{"compound": "B2 RuGa", "space_group": "Pm-3m", "system": "DFT-r2SCAN optimised crystal structure", "method": "LAK", "mean Fermi velocity vF [×10⁵ m/s]": 6.95}
{"compound": "B2 ScCu", "space_group": "Pm-3m", "system": "r2SCAN structure", "method": "r2SCAN meta-GGA", "mean Fermi velocity vF [×10⁵ m/s]": 5.86}
{"compound": "rock-salt LaSe", "space_group": "Fm-3m", "system": "DFT-r2SCAN optimised crystal structure", "method": "HSE06 hybrid DFT", "remark": "without dispersion, so weakly bound layers or chains may lie too far apart", "mean Fermi velocity vF [×10⁵ m/s]": 9.35}
{"compound": "orthorhombic NbNiAs", "space_group": "Pnma", "system": "r2SCAN-optimized geometry with lattice parameters b < a < c", "method": "LAK", "mean Fermi velocity vF [×10⁵ m/s]": 4.39}
{"compound": "cubic NiSi2", "space_group": "Fm-3m", "system": "DFT-r2SCAN optimised crystal structure", "method": "HSE06 hybrid DFT", "mean Fermi velocity vF [×10⁵ m/s]": 9.28}
{"compound": "tetragonal Ta5Sb4", "space_group": "I4/m", "system": "DFT-r2SCAN optimised crystal structure", "method": "r2SCAN + spin-orbit coupling", "mean Fermi velocity vF [×10⁵ m/s]": 3.60}
{"compound": "orthorhombic YRuSi", "space_group": "Pnma", "system": "r2SCAN-optimized geometry with lattice parameters b < a < c", "method": "LAK", "mean Fermi velocity vF [×10⁵ m/s]": 2.99}
{"compound": "cubic NiH", "space_group": "Fm-3m", "system": "DFT-r2SCAN optimised crystal structure", "method": "HSE06 hybrid DFT", "mean Fermi velocity vF [×10⁵ m/s]": 7.11}
{"compound": "SrMg2 Laves phase", "system": "DFT-r2SCAN optimised crystal structure", "method": "r2SCAN + spin-orbit coupling", "mean Fermi velocity vF [×10⁵ m/s]": 5.32}
{"compound": "Ca2Zn3Sn6", "space_group": "Cmcm", "system": "r2SCAN structure, axes c < a < b", "method": "r2SCAN meta-GGA", "mean Fermi velocity vF [×10⁵ m/s]": 7.18}
{"compound": "orthorhombic ScPt2Si", "space_group": "Cmcm", "system": "r²SCAN geometry, a < c < b setting", "method": "HSE06 hybrid DFT", "mean Fermi velocity vF [×10⁵ m/s]": 7.71}
{"compound": "Li2AgGe", "space_group": "R-3m", "system": "r2SCAN structure", "method": "LAK", "mean Fermi velocity vF [×10⁵ m/s]": 9.48}